Calculated properties

| Compound | Symmetry | System | Method | Remark | (−3/−4) thermodynamic transition level above the valence band edge [eV] | (−3/−4) thermodynamic transition level below the conduction band edge [eV] |
|---|---|---|---|---|---|---|
| α-alumina | R-3c, #167 | Mg_{Al}-V_{Al} complex | HSE06 | Mg_Al–v_Al(-4) may not be converged; Mg_Al–v_Al can rearrange into a lower defect | 2.72 | 5.38 |